Calculated properties

Calculations on Zn₃Sn₃P₄ (I4̄m2) with r²SCAN+rVV10 yield a mass density of 4.84 g/cm3, a decomposition energy ΔE_d (compound minus competing phases) of 60 meV/atom, a cohesive energy of 3.13 eV atom⁻¹ and a DOS(E_F) of 0.09 per eV per atom. Calculations on ZnNbN (Pmm2) with r²SCAN yield a mean atomic volume of 12.2 Å^3/atom. Calculations on CuTi₂SbO₆ (R3) with r²SCAN+rVV10 yield a magnetization M of 0.00 Bohr magnetons per atom. Calculations on Co2In2Si3 (P3m1) with r²SCAN yield a mean atomic volume of 16.1 Å^3/atom.